Calculated properties

Ce2O2Se in P-3m1 | DFT-r2SCAN | enthalpy of formation: -3.32 eV per atom
Li4NCl in R-3m | DFT-r2SCAN | density of states effective mass for electrons: 0.95 m0 | NC (300 K): 2.3e+19 per cm³ | energy of the next conduction band above the lowest one: 2.86 eV | hole effective mass: 1.5 m0 | mdh*: 4.4 m0 | 300 K effective density of valence-band states NV: 2.3e+20 per cm³
Y2PtCu in P2_1/m | DFT-r2SCAN | L*: 75 | CIELAB a*: 3 | b* coordinate in CIELAB colour space: 8 | C*: 8
Y2Ti2O7 in P21 | DFT-r2SCAN | E_above_hull: 0.0 meV per atom | energy of cohesion: 7.06 eV per atom | ρ: 4.98 g cm⁻³; vs measured: Y2Ti2O7 (pyrochlore, Fd-3m): density 5.03 g/cm³ (directly measured density)